Simulation summary

crystal, system, theory, remark, thermodynamic transition level ε(+1/-1) relative to the valence band maximum of amorphous Hf₀.₅Zr₀.₅O₂ [eV], conduction band minimum of amorphous Hf₀.₅Zr₀.₅O₂ minus the (+1/-1) charge transition level [eV], thermodynamic transition level ε(+1/-1) relative to the valence band maximum of amorphous SiO₂ [eV], conduction band minimum of amorphous SiO₂ minus the (+1/-1) charge transition level [eV]
near-interfacial H_i defect in an a-Hf₀.₅Zr₀.₅O₂/a-SiO₂ stack, "1.3 Å into the amorphous SiO2 from interface 1, bonded to 1 O at charge +1, bonded to 1 Si at charge -1", DFT-HSE06, one site in one model; its depth differs with its charge; this method missed its lab check, 3.75, 1.56, 4.52, 2.95